First-principles data

[HSE06 hybrid DFT] F on O's site in a stack of amorphous HfO2 between TiN(001) electrodes with 5.2 more O per nm², 1.9 Å from the electrode's outer plane at interface 1, at a site bonded to 1 Hf + 1 Ti, 8.6×10¹³ per cm² (remark: one site in one model; not checked against measurements): formation energy at the electrode's Fermi level (against F2 molecules and O2 molecules) = -1.11 eV
[HSE06 hybrid DFT] Si_Hf in a stack of (010)-oriented m-HfO2 between (110)-oriented Mo electrodes, 2.9 Å from the electrode's outer plane at interface 1, at a site bonded to 1 Mo + 5 O, 9.4×10¹³ per cm² (remark: one site in one model; includes another atom's leaving its site; a hybrid's energy for a metal is a doubtful reference; not checked against measurements): formation energy at the electrode's Fermi level (against Si and hcp Hf) = 3.11 eV